{"compound": "alpha-Al2O3", "space_group": "R-3c, #167", "system": "H-O pair (H_{i}–O_{i}), charge 0, spin 1/2, about C1 symmetry, nucleus: Al with 6 O at 1.82 to 2.04 Å, 2.31 Å from the atom with the most spin", "method": "HSE06 hybrid DFT", "remark": "this charge is never the stable one", "²⁷Al C_Q [MHz]": 6.55, "EFG asymmetry parameter η": 0.77, "Voronoi atomic spin population ρ [electrons]": -0.006, "N_s↑ − N_s↓ in the atom's PAW sphere [electrons]": -0.002, "net p-electron spin within the atom's projector augmented-wave sphere [electrons]": -0.003, "N_d↑ − N_d↓ in the atom's PAW sphere [electrons]": -0.001}
{"compound": "wurtzite AlN", "space_group": "P6_3mc, #186", "system": "N antisite on the Al site (N_{Al}), charge +3, spin 1/2, about Cs symmetry, nucleus: Al with 4 N at 1.88 to 1.91 Å, 4.77 Å from the atom with the most spin, mean of 2 alike", "method": "r²SCAN on HSE06 geometries", "remark": "the sign means little, as η is near 1", "²⁷Al C_Q [MHz]": 2.53}